Calculated properties

formula	system	theory	remark	HOMO energy relative to the polar Pca2_1 film, anion-aligned [eV]	conduction band edge relative to that of the polar Pca21 film, with levels aligned at the anions [eV]
polar orthorhombic (Pca21) HfO2 with Gd on 6.25% of the cation sites and compensating vacancies on 1.56% of the O sites	polar-phase (111) in-plane lattice, ε_∥ = +3%, this phase in its lowest-energy epitaxial orientation, single quasirandom Hf30Gd2O63 supercell	HSE06 on r2SCAN+rVV10 geometries	not checked against measurements; 4f levels left out	0.00	0.00